DFT results

* MAX-phase GaZr2C, dilute N solute: r²SCAN solution energy of N on the C site -3.47 eV, C-site substitutional solution enthalpy of N at solute saturation 0.14 eV, misfit volume of substitutional nitrogen on the carbon sublattice -2.7 Å³
* Zr4MgN5 (I4/m, No. 87): r2SCAN+rVV10 shear modulus 171 GPa, Young's modulus 417 GPa